Simulation summary

According to HSE06-D3(BJ)//r²SCAN+rVV10, bis(ethylcyclopentadienyl)ruthenium adsorbed on a full inhibitor layer of (3-aminopropyl)triethoxysilane (bound by APTES + H* → SiC7H18NO2* + C2H6O; 0.7 per nm²) on methylated amorphous SiO2 as a model for SiOCH, with 2.8 Si–CH3 nm⁻² and 1.4 OH nm⁻² (1.45 nm² cell) (remark: not checked against measurements; one patch of a glass that a learned potential made; the slab may have a lower form) has a molecular adsorption energy (negative if bound) of -0.92 eV.
At the transition-state theory on HSE06-D3(BJ)//r²SCAN+rVV10 level, MoCl5 adsorbed on hydroxylated m-HfO2(-111) (2.3 terminal OH/nm², 2.3 bridging OH/nm²) (1.31 nm² cell, gas at 10 Pa) (remark: not checked against measurements; includes a rearrangement of the surface) shows a log10 of the equilibrium fractional coverage by the intact molecule, ignoring reactions (250 °C) of 0.0.
According to HSE06-D3(BJ)//r²SCAN+rVV10, H2 adsorbed on β-Si3N4(0001) with 6.0 OH and 6.0 NH per nm², carrying the product of O-H* + Mo(C6H6)2 → O-Mo(C6H6)(C6H6·H)* (1.50 nm² cell) (remark: not checked against measurements; the slab has a lower form) has a molecular adsorption energy (negative if bound) of -0.10 eV.
At the r²SCAN+rVV10 level, the reaction Hf(NMe2)4 → C8H23HfN4* + H* (by C-H scission; Hf(NMe2)4 = tetrakis(dimethylamido)hafnium) at a full inhibitor layer of 1,3-diisopropylimidazol-2-ylidene (bound by IiPr → C9H15N2* + ½ H2; 1.9 per nm²), less one molecule per cell, on clean (0001) facet of Ru (1.57 nm² cell) (remark: not checked against measurements) shows a reaction energy (from the separated reactants to the adsorbed products) of -2.30 eV.
According to r²SCAN+rVV10, the reaction O-H* + MoO2(acac)2 → O-MoO(OH)(acac)2* (MoO2(acac)2 = bis(acetylacetonato)dioxomolybdenum) on hydroxylated monoclinic ZrO2 (-111) surface with a bridging OH density of 4.5 nm⁻² (1.33 nm² cell) (remark: this method missed its lab check on barriers; crowded by its periodic images; includes a rearrangement of the surface) has an activation barrier (from the adsorbed state) of 1.50 eV.
According to r²SCAN+rVV10, the reaction [C4H10O3Si]H* + RuO4 → [C4H10O3Si]ORuO2(OH)* at a full inhibitor layer of butyltrihydroxysilane (bound by Si(nBu)(OH)3 → SiC4H11O3* + ½ H2; 5.4 per nm²) on clean (111) facet of Cu (1.48 nm² cell) (remark: not checked against measurements; the reference layer relaxed to a lower form) has a transition-state energy (relative to the separated reactants) of 0.75 eV, an activation barrier (from the adsorbed state) of 1.33 eV and a reaction energy (from the separated reactants to the adsorbed products) of -1.03 eV.
According to r²SCAN+rVV10, the reaction [C8H17O3P]H* + MoO2Cl2 → [C8H17O3P]MoO2Cl* + HCl at a full inhibitor layer of octylphosphonic acid (bound by OctPO3H2 → OctPO3H2*; 4.5 per nm²), less one molecule per cell, on a-Al2O3 (7.2 OH/nm²) (1.11 nm² cell) (remark: not checked against measurements; a chelated product may be lower; one patch of a glass that a learned potential made; the reference layer relaxed to a lower form; the slab has a lower form) has a reaction energy (from the separated reactants to the separated products) of 0.16 eV.
At the transition-state theory on rev-vdW-DF2//r²SCAN+rVV10 level, the reaction CoCp(CO)2 → Co(C5H5)(CO)* + CO* (CoCp(CO)2 = dicarbonyl(cyclopentadienyl)cobalt) at a full inhibitor layer of aniline (bound by aniline → C6H6N* + ½ H2; 2.0 per nm²), less one molecule per cell, on clean (0001) facet of Co (1.47 nm² cell, gas at 10 Pa) (remark: not checked against measurements; from a constrained structure, not a true saddle; with estimated vibrations) shows a Arrhenius activation energy of the reaction from the adsorbed state (250 °C) of 0.12 eV, a log10 of the rate constant of the reaction from the adsorbed state in s⁻¹ (250 °C) of 12.0, a log10 of the reverse rate constant in s⁻¹ (250 °C) of 6.0 and a log10 of the reaction probability per collision (250 °C) of 0.0.
According to r²SCAN+rVV10, the reaction Si-H* + MoOCl4 → Si-Cl* + MoHOCl3 on Si0.5Ge0.5(100)-(2×1), with one H on each dimer atom (1.22 nm² cell) (remark: one random arrangement of the alloy) has a Si-Cl distance at the transition state (a bond that the reaction forms) of 2.22 Å, a Mo-H distance at the transition state (a bond that the reaction forms) of 1.76 Å, a Si-H distance at the transition state (a bond that the reaction breaks) of 1.95 Å and a lower bound on the transition state's imaginary frequency of 45 cm-1.
At the rev-vdW-DF2//r²SCAN+rVV10 level, tricarbonyl(trimethylenemethane)ruthenium adsorbed on a full inhibitor layer of (dimethylamino)trimethylsilane (bound by SiMe3(NMe2) → SiC3H9* + C2H6N*; 1.1 per nm²), less one molecule per cell, on Mo(110), with half a layer of O in threefold hollows (2×1) (1.82 nm² cell) (remark: not checked against measurements) shows a molecular adsorption energy (negative if bound) of -0.65 eV.
According to transition-state theory on rev-vdW-DF2//r²SCAN+rVV10, the reaction AlMe2(OiPr) → AlC4H10O* + CH3* (AlMe2(OiPr) = isopropoxodimethylaluminium) at a full inhibitor layer of aniline (bound by aniline → C6H6N* + ½ H2; 2.7 per nm²), less one molecule per cell, on clean (110) facet of W (1.48 nm² cell, gas at 10 Pa) (remark: not checked against measurements; the product can fall back, so it assumes a further step that takes 1 s; with estimated vibrations) has a log10 of the net rate per site in s⁻¹, ignoring competing reactions (150 °C) of 3.2, a log10 of the net rate per site in s⁻¹, ignoring competing reactions (250 °C) of 2.6 and a log10 of the net rate per site in s⁻¹, ignoring competing reactions (350 °C) of 1.0.
At the r²SCAN+rVV10 level, the reaction C4H12NOSi* + H2 → C4H13NOSi + H* at a full inhibitor layer of bis(dimethylamino)dimethylsilane (bound by SiMe2(NMe2)2 + H* → SiC4H12N* + C2H7N; 2.8 per nm²) on w-CoO(0001) with a bridging OH density of 5.7 × 10¹⁴ cm⁻² (Co native oxide model) (1.40 nm² cell) shows a length of the new H-Co bond in the product of 1.60 Å.
According to rev-vdW-DF2//r²SCAN+rVV10, the reaction C4H7O* → C3H7* + CO* at a full inhibitor layer of butanal (bound by butanal → C4H7O* + ½ H2; 5.4 per nm²) on clean (111) facet of Pt (1.67 nm² cell) (remark: r2SCAN+rVV10 missed its lab check on layers' densities and losses; the reference surface relaxed to a lower form) has an activation barrier of 1.69 eV.
According to transition-state theory on HSE06-D3(BJ)//r²SCAN+rVV10, the reaction Ru(tmm)(CO)3 → Ru(tmm)(CO)2* + CO (Ru(tmm)(CO)3 = tricarbonyl(trimethylenemethane)ruthenium) at a full inhibitor layer of butanethiol (bound by BuSH + OH* → C4H9S* + H2O; 5.8 per nm²) on hydroxylated hexagonal La2O3(0001) (10.0 OH/nm²) (1.20 nm² cell, gas at 10 Pa) (remark: not checked against measurements; from a constrained structure, not a true saddle; the slab has a lower form; the surface has many forms, and lower ones may exist; with estimated vibrations) has a log10 of the rate constant of the reaction from the adsorbed state in s⁻¹ (250 °C) of -67.2.
At the r²SCAN+rVV10 level, the reaction Ru(EtCp)(NC4H4) → C11H12NRu* + H* (by C-H scission, with the H going to the surface's N; Ru(EtCp)(NC4H4) = (ethylcyclopentadienyl)(pyrrolyl)ruthenium) on clean TiN(100) (1.16 nm² cell) (remark: not checked against measurements) shows a reaction energy (from the separated reactants to the adsorbed products) of -0.91 eV.
At the optB88-vdW//r²SCAN+rVV10 level, the reaction [C4H9S]* + Hf(NMe2)4 → NMe2* + [C4H9S]Hf(NMe2)3 (Hf(NMe2)4 = tetrakis(dimethylamido)hafnium) at a full inhibitor layer of butanethiol (bound by BuSH → C4H9S* + ½ H2; 7.0 per nm²), less one molecule per cell, on clean (111) facet of Rh (0.99 nm² cell) (remark: not checked against measurements; a surface atom is drawn up, over an unknown barrier; an inhibitor lifts off the surface, over an unknown barrier; from a constrained structure, not a true saddle; its electronic state is in doubt; r2SCAN+rVV10's magnetism here may be an artefact; the reference layer relaxed to a lower form) shows a transition-state energy (relative to the separated reactants) of 2.65 eV and an activation barrier (from the adsorbed state) of 3.54 eV.
At the transition-state theory on HSE06-D3(BJ)//r²SCAN+rVV10 level, the reaction Ru(C5H5)* + H2 → RuH(C5H5)* + H* (with that H on an atom that held the fragment) on amorphous TiO2 with 4.1 OH/nm² after ruthenocene reacts as O-H* + RuCp2 → O-Ru(C5H5)* + CpH (1.46 nm² cell, gas at 10 Pa) (remark: not checked against measurements; a lower path may exist; one patch of a glass that a learned potential made; the path runs on past a lower product) shows a log10 of the reverse rate constant in s⁻¹ (250 °C) of 8.9.
At the transition-state theory on r²SCAN+rVV10 level, the reaction Hf(NMe2)4 → C8H23HfN4* + H* (by C-H scission; Hf(NMe2)4 = tetrakis(dimethylamido)hafnium) at a full inhibitor layer of bis(dimethylamino)dimethylsilane (bound by SiMe2(NMe2)2 → SiC4H12N* + C2H6N*; 1.3 per nm²) on bare C54-TiSi2(001) (1.57 nm² cell, gas at 10 Pa) (remark: not checked against measurements; a product has no bond to the surface, and might desorb; the slab has a lower form; with estimated vibrations) shows a log10 of the reverse rate constant in s⁻¹ (250 °C) of 12.0.
According to transition-state theory on r²SCAN+rVV10, the reaction O-H* + HfCp(NMe2)3 → O-Hf(NMe2)3* + CpH (HfCp(NMe2)3 = (cyclopentadienyl)tris(dimethylamido)hafnium) on a-InGaZnO4 (6.9 OH/nm²) (1.16 nm² cell, gas at 10 Pa) (remark: this method missed its lab check on sticking probabilities; a higher saddle may lie on the way; crowded by its periodic images; one patch of a glass that a learned potential made; the slab has a lower form) has a Arrhenius activation energy of the reaction from the adsorbed state (250 °C) of 0.88 eV, a log10 of the prefactor of the reaction from the adsorbed state in s⁻¹ (250 °C) of 14.8, a log10 of the rate constant of the reaction from the adsorbed state in s⁻¹ (250 °C) of 6.3, a log10 of the reverse rate constant in s⁻¹ (250 °C) of 7.3 and a log10 of the reaction probability per collision (250 °C) of 0.0.
At the optB88-vdW//r²SCAN+rVV10 level, the reaction C4H10O3P* + H2O → BuPO3H2 + OH* at a full inhibitor layer of butylphosphonic acid (bound by BuPO3H2 + OH* → PC4H10O3* + H2O; 3.4 per nm²) on native oxide of molybdenum, modeled as amorphous MoO3 with 4.1 OH per nm² (1.46 nm² cell) (remark: r2SCAN+rVV10 missed its lab check on layers' densities and losses; one patch of a glass that a learned potential made) shows a reaction energy (from the separated reactants to the separated products) of 1.27 eV.
At the r²SCAN+rVV10 level, the reaction O-[C3H9Si]* + MoCl5 → O-MoCl4* + [C3H9Si]Cl at a full inhibitor layer of (dimethylamino)trimethylsilane (bound by SiMe3(NMe2) + H* → SiC3H9* + C2H7N; 2.3 per nm²), less one molecule per cell, on hydroxylated rutile SnO2(110), with 4.7 terminal OH and 4.7 bridging OH per nm² (1.29 nm² cell) (remark: not checked against measurements; sensitive to the slab's thickness) shows a reaction energy (from the separated reactants to the adsorbed products) of -1.54 eV and a reaction energy (from the separated reactants to the separated products) of -0.81 eV.
At the transition-state theory on r²SCAN+rVV10 level, bis(cyclopentadienyl)ruthenium adsorbed on hydroxylated wurtzite ZnO(0001) (5.6 bridging OH/nm²) (1.08 nm² cell, gas at 10 Pa) (remark: not checked against measurements; the polar slab has an unscreened field) shows a log10 of the equilibrium fractional coverage by the intact molecule, ignoring reactions (250 °C) of -5.1.
At the r²SCAN+rVV10 level, the reaction HfCpCl3 → Hf(C5H5)Cl2* + Cl* (HfCpCl3 = trichloro(cyclopentadienyl)hafnium) on bare TaN(100), cubic phase, distorted (1.54 nm² cell) (remark: a structure isn't fully relaxed; the ideal slab's distortion is peculiar to this cell) shows a Hf-Cl distance at the transition state (a bond that the reaction breaks) of 3.71 Å and a lower bound on the transition state's imaginary frequency of 57 cm-1.
According to optB88-vdW//r²SCAN+rVV10, MoCl5 adsorbed on a full inhibitor layer of butanethiol (bound by BuSH + NH2* → C4H9S* + NH3; 3.4 per nm²), less one molecule per cell, on Si(100)-(2×1), with one NH2 and one H on each dimer, and every NH2 on the same side of the row (1.18 nm² cell) (remark: not checked against measurements) has a molecular adsorption energy (negative if bound) of -1.39 eV.
At the r²SCAN+rVV10 level, the reaction O-H* + Ru(acac)3 → O-Ru(acac)2* + Hacac (Ru(acac)3 = tris(acetylacetonato)ruthenium) on amorphous-like RuO2 layer on Ru(0001) with 3.8 surface OH per nm² (modelling Ru's native oxide) (1.57 nm² cell) (remark: not checked against measurements; one patch of a glass that a learned potential made) shows a reaction energy (from the separated reactants to the adsorbed products) of -1.52 eV, a reaction energy (from the separated reactants to the separated products) of -0.02 eV, a reaction energy (from the separated reactants to the separated products, with the surface annealed) of -1.13 eV and a desorption energy of the gaseous product of 1.50 eV.